trigonal V₂WHf₂Se₁₀ (space group P3̄m1) by PBEsol+DMFT => calculated bandgap 0.0 eV
tetragonal AlB₄N₅ (space group I4̄), -1.5% strain applied along the [001] axis by DFT-PBEsol (remark: doubtful) => effective mass of electrons 0.46 mₑ
Nb2Co3Zn2 (space group R-3m), spins ferromagnetic by DFT-PBEsol => V/N 14 Å³ per atom
rhombohedral S by r2SCAN+D3(BJ) => calculated lowest direct bandgap 2.295 eV
Sr2MnWO6 (space group P21/c), +1.6% biaxial strain in the (100) plane by DFT-HSE06 (remark: not the ground state) => distance from W to its farthest first-shell neighbor 1.923 Å, perpendicular strain ε⊥ along the (100) normal -1.220 %
orthorhombic NiPd₅Al₆ (space group Immm) by PET-OMat-S (machine-learned potential) => formation energy -0.8 eV atom⁻¹
monoclinic Zn₂SrRb₂S₄ (space group C2/m) by DFT-PBEsol (remark: without LO-TO splitting) => maximum zone-center phonon frequency (no LO-TO splitting) 321 cm⁻¹
tetragonal PtFeHf₂Sb₂ (space group I4̄2d), +2.4% (001) biaxial strain by DFT-HSE06 => perpendicular strain ε⊥ along the (001) normal -1.629 %